DFT results

When C10H10Cl2HgN6O2 (P-1) is calculated with r²SCAN+rVV10, the stiffness coefficient c45 is -6.5 GPa, the stiffness coefficient c46 is 0.9 GPa and the stiffness coefficient c56 is -1.3 GPa.
We ran r²SCAN on Cd2Sb2O7 (Imma) and found that its stiffness coefficient c11 is 324 GPa, its stiffness coefficient c12 is 123 GPa, its stiffness coefficient c13 is 109 GPa, its stiffness coefficient c22 is 293 GPa, its stiffness coefficient c23 is 117 GPa and its stiffness coefficient c33 is 246 GPa.
When Cs3HSe2O8 (C2/c) is calculated with r²SCAN, the stiffness coefficient c46 is 4.9 GPa.
We ran r²SCAN on GdYO3 (Pnma) and found that its stiffness coefficient c44 is 63.2 GPa, its stiffness coefficient c55 is 62.8 GPa and its stiffness coefficient c66 is 71.1 GPa.
We ran r²SCAN on AgCu₂YP₂ (P3̄m1) and found that its stiffness coefficient c11 is 223 GPa, its stiffness coefficient c12 is 78.7 GPa, its stiffness coefficient c13 is 64.4 GPa, its stiffness coefficient c33 is 111 GPa, its stiffness coefficient c44 is 32.4 GPa and its stiffness coefficient c14 is 21.3 GPa.
We ran r²SCAN on Cu₄Sb (I4/m) and found that its stiffness coefficient c11 is 165 GPa, its stiffness coefficient c12 is 90.8 GPa, its stiffness coefficient c13 is 105 GPa, its stiffness coefficient c33 is 161 GPa, its stiffness coefficient c44 is 44.6 GPa and its stiffness coefficient c66 is 10.9 GPa.
When ZnCu₂Sr₂O₂S₂ (I4/mmm) is calculated with r²SCAN, the stiffness coefficient c11 is 180 GPa, the stiffness coefficient c12 is 78.9 GPa, the stiffness coefficient c13 is 51.0 GPa, the stiffness coefficient c33 is 109 GPa, the stiffness coefficient c44 is 44.9 GPa and the stiffness coefficient c66 is 58.1 GPa.
We ran r²SCAN on BaSrCu2As4 (Amm2) and found that its stiffness coefficient c44 is 44.5 GPa, its stiffness coefficient c55 is 28.1 GPa and its stiffness coefficient c66 is 19.7 GPa.